Within optB86b-vdW on r²SCAN geometries, Os on the N site (Os_N) in tetragonal Ta4N3 (I4/mmm) (vacancy-ordered rock-salt structure, the lowest of the inequivalent sites) (remark: not checked against measurements) is found to have a solution energy of Os relative to bulk Os and N2 of 8.68 eV.
Within r2SCAN, Os on the Mo site (Os_Mo) in tetragonal MoSi2 (I4/mmm) (rich limits set by the pure elements or spontaneous vacancies, ignoring other compounds) (remark: not checked against measurements; may not be converged with the cell's size) is found to have a solution energy of Os under Mo-rich conditions, relative to bulk Os of 0.83 eV and a solution energy of Os under Si-rich conditions, relative to bulk Os of -0.58 eV.
Within optB86b-vdW on r²SCAN geometries, Pt on the Si site (Pt_Si) in hexagonal NbSi2 (P6222) (remark: not checked against measurements) is found to have a heat of solution of platinum (references: bulk Pt and bulk Si) of 0.78 eV.
an extra Ag atom in amorphous SiO2 of ordinary density, built by bond switching (charge -1, Fermi level at mid-gap, mean over cells' lowest sites) was studied in HSE06 on r²SCAN geometries (remark: not checked against measurements; the glass is a bond-switching model), where its dissolution energy with respect to a free Ag atom equals 2.13 eV.
Within r2SCAN, an extra Ga atom in amorphous Ti42Si8N50 (relaxed from the largest voids, mean over sites) (remark: not checked against measurements; a learned potential made the glass; the glass settled further at some sites) is found to have an E_sol (ref. bulk Ga) of 0.48 eV.
Within r2SCAN, an extra Tl atom in amorphous Al2O3 (charge +2, Fermi level at mid-gap, mean over cells' lowest sites) (remark: not checked against measurements; a learned potential made the glass; charge or spin leaves the guest in some cells; the glass settled further in some cells) is found to have an E_sol (ref. bulk Tl) of 3.09 eV and a dissolution energy with respect to a free Tl atom of 1.00 eV.
F at a vacancy trap on the N sublattice of trigonal Nb2N (P-31m) (the lowest of the inequivalent N sites, F next to 6 Nb, including the vacancy's formation, F taken from F2 gas, removed N referred to the pure element) was studied in r2SCAN (remark: not checked against measurements), where its dissolution energy neglecting zero-point vibrations equals 1.84 eV and its ZPE-corrected solution energy equals 1.86 eV.
Sb on the Al site (Sb_Al) in cubic OsAl (Pm-3m) (rich limits set by the pure elements or spontaneous vacancies, ignoring other compounds) was studied in PBEsol on r²SCAN geometries (remark: not checked against measurements), where its solution energy of Sb under Os-rich conditions, relative to bulk Sb equals 0.96 eV and its solution energy of Sb under Al-rich conditions, relative to bulk Sb equals 1.67 eV.
Within r2SCAN, a Pd interstitial defect (Pd_i) in cubic W (Pm-3n) (remark: not checked against measurements) is found to have a dissolution energy of Pd, referenced to bulk Pd of 7.61 eV.
Within r²SCAN on r²SCAN+rVV10 geometries, one triplet O2 molecule in amorphous Nb2O5 network (at one cell's lowest site, centred 2.36 Å from the nearest atom of the undisturbed glass, closest contact O to O 2.69 Å) (remark: not checked against measurements; a learned potential made the glass; the search can miss sites where the gas takes an electron or reacts) is found to have a binding energy of the dissolved species in the host (free gas as zero, negative if bound) of 0.13 eV.
an extra Y atom in organosilicate glass (SiCOH) with CH2 as a quarter of its bridges (charge +3, Fermi level at mid-gap, mean over cells' lowest sites) was studied in r2SCAN (remark: not checked against measurements; the glass is a bond-switching model), where its E_sol (ref. bulk Y) equals 2.65 eV and its dissolution energy with respect to a free Y atom equals -1.46 eV.
Within PBEsol on r²SCAN geometries, Nb on the Si site (Nb_Si) in orthorhombic RhSi (Pnma) (remark: not checked against measurements) is found to have a heat of solution of niobium (references: bulk Nb and bulk Si) of 2.67 eV.
interstitial Ru in a-SiCN:H with 21 at.% H (charge +3, Fermi level at mid-gap, mean over cells' lowest sites) was studied in PBEsol on r²SCAN geometries (remark: not checked against measurements; the glass is a bond-switching model; charge or spin leaves the guest in some cells; the guest binds to a flaw of the glass in some cells; the glass settled further in some cells; this method may prefer other sites), where its E_sol (ref. bulk Ru) equals 6.01 eV and its dissolution energy with respect to a free Ru atom equals -1.76 eV.
Be on the Si site (Be_Si) in orthorhombic ZrSi2 (Cmcm) (the lowest of the inequivalent sites) was studied in r2SCAN (remark: not checked against measurements), where its heat of solution of beryllium (references: bulk Be and bulk Si) equals -0.05 eV.
Within r2SCAN, a Na interstitial defect (Na_i) in hexagonal ZrB2 (P6/mmm) (remark: not checked against measurements; may not be converged with the cell's size) is found to have a dissolution energy of Na, referenced to bulk Na of 11.49 eV.
Within PBEsol on rescaled r²SCAN geometries, P at a vacancy trap on the Al sublattice of tetragonal TiAlN2 (I41/amd) (P next to 3 N, one Ti atom moved from its own site to a site of Al, including the vacancy's formation, P taken from PH3 with release of H2, removed Al referred to the pure element) (remark: not checked against measurements) is found to have a dissolution energy neglecting zero-point vibrations of 4.21 eV and a ZPE-corrected solution energy (ZPE from r2SCAN) of 4.04 eV.
Within PBEsol on r²SCAN geometries, interstitial Nb in a-SiCN:H with 39 at.% H (charge +1, Fermi level at mid-gap, mean over cells' lowest sites) (remark: not checked against measurements; the glass is a bond-switching model; this method may prefer other sites) is found to have an E_sol (ref. bulk Nb) of 2.83 eV and a dissolution energy with respect to a free Nb atom of -4.87 eV.
Within r2SCAN, Ge on the Si site (Ge_Si) in cubic Mo3Si (Pm-3n) (remark: not checked against measurements) is found to have a heat of solution of germanium (references: bulk Ge and bulk Si) of 0.70 eV.
Within r2SCAN, S at a vacancy trap on the Ir sublattice of tetragonal IrO2 (P42/mnm) (S next to 3 O, including the vacancy's formation, S taken from S2 gas, removed Ir referred to the pure element) (remark: not checked against measurements) is found to have a dissolution energy neglecting zero-point vibrations of 2.36 eV and a ZPE-corrected solution energy of 2.42 eV.
Within RPBE on r²SCAN geometries, Au on the Pt site (Au_Pt) in cubic PtAl2 (Fm-3m) (rich limits set by the pure elements or spontaneous vacancies, ignoring other compounds) (remark: not checked against measurements) is found to have a solution energy of Au under Pt-rich conditions, relative to bulk Au of 1.29 eV and a solution energy of Au under Al-rich conditions, relative to bulk Au of -1.35 eV.
Within r2SCAN, Ge on the N site (Ge_N) in hexagonal TaN (P-6m2) (rich limits set by the pure elements or spontaneous vacancies, ignoring other compounds) (remark: not checked against measurements; may not be converged with the cell's size) is found to have a solution energy of Ge under Ta-rich conditions, relative to bulk Ge of 4.44 eV and a solution energy of Ge under N-rich conditions, relative to bulk Ge of 7.09 eV.
Within r2SCAN, Ga on the C site (Ga_C) in cubic TiC (Fm-3m) (remark: not checked against measurements) is found to have a dissolution energy of Ga with bulk Ga and diamond as reference states of 3.87 eV.
Within r2SCAN, interstitial P in IrSi (Pnma) (most stable site, P takes a site of Si and pushes that atom out, P next to 6 Ir and 2 Si, host Si displaced off the lattice sites, P taken from PH3 with release of H2) (remark: not checked against measurements; the lowest interstitial has a host atom off its site, which may take a high barrier to reach; in the undisturbed crystal it would dissolve less, bind to vacancies more strongly and perhaps move faster) is found to have a dissolution energy neglecting zero-point vibrations of 1.99 eV and a ZPE-corrected solution energy of 1.82 eV.
Within PBEsol on r²SCAN geometries, potassium interstitial in amorphous Ir45Ta55 (relaxed from the largest voids, mean over sites) (remark: not checked against measurements; a learned potential made the glass) is found to have an E_sol (ref. bulk K) of 4.79 eV and a saddle-point solution energy of the lowest-barrier hop vs. bulk K of 7.03 eV.
an extra Ag atom in fluorosilicate glass (SiOF) with 7% F (charge 0, mean over cells' lowest sites) was studied in DD-PBE0 on r²SCAN geometries (remark: not checked against measurements; the glass is a bond-switching model), where its dissolution energy with respect to a free Ag atom equals 0.16 eV.
One HF molecule in amorphous GeO2 network (at one cell's lowest site, centred 2.4 Å from the nearest atom of the undisturbed glass, closest contact H to O 1.45 Å) was studied in r²SCAN on r²SCAN+rVV10 geometries (remark: not checked against measurements; a learned potential made the glass), where its binding energy of the dissolved species in the host (free gas as zero, negative if bound) equals -0.57 eV.
Within rev-vdW-DF2 on r²SCAN+rVV10 geometries, one N2 molecule in amorphous Y2Si2O7 network (at one cell's lowest site, centred 2.23 Å from the nearest atom of the undisturbed glass, closest contact N to O 2.57 Å) (remark: not checked against measurements; a learned potential made the glass; bonds of the glass change) is found to have a binding energy of the dissolved species in the host (free gas as zero, negative if bound) of 0.38 eV.
Zr on Nb's site in NbC (Fm-3m) (rich limits set by the pure elements or spontaneous vacancies, ignoring other compounds) was studied in optB86b-vdW on r²SCAN geometries (remark: not checked against measurements), where its solution energy of Zr under Nb-rich conditions, relative to bulk Zr equals -1.91 eV and its solution energy of Zr under C-rich conditions, relative to bulk Zr equals -2.03 eV.
Within optB86b-vdW on r²SCAN geometries, Zr on the Ti site (Zr_Ti) in hexagonal Ti2AlC (P63/mmc) (remark: not checked against measurements) is found to have a heat of solution of zirconium (references: bulk Zr and bulk Ti) of 0.40 eV.
Within r²SCAN+rVV10, one CH4 molecule in amorphous GeS2 network (at one cell's lowest site, centred 3.81 Å from the nearest atom of the undisturbed glass, closest contact H to S 3.12 Å) (remark: not checked against measurements; a learned potential made the glass) is found to have a binding energy of the dissolved species in the host (free gas as zero, negative if bound) of -0.33 eV and a zero-point energy correction to the solution energy of 0.03 eV.
Within RPBE on r²SCAN geometries, K on the Ni site (K_Ni) in cubic Ni3Si (Pm-3m) (rich limits set by the pure elements or spontaneous vacancies, ignoring other compounds) (remark: not checked against measurements) is found to have a solution energy of K under Ni-rich conditions, relative to bulk K of 6.60 eV and a solution energy of K under Si-rich conditions, relative to bulk K of 6.03 eV.
cobalt interstitial in amorphous As2Se3 (charge -1, Fermi level at mid-gap, mean over cells' lowest sites) was studied in r²SCAN+rVV10 on r²SCAN geometries (remark: not checked against measurements; a learned potential made the glass; the guest binds to a flaw of the glass in some cells), where its E_sol (ref. bulk Co) equals -0.20 eV and its dissolution energy with respect to a free Co atom equals -5.09 eV.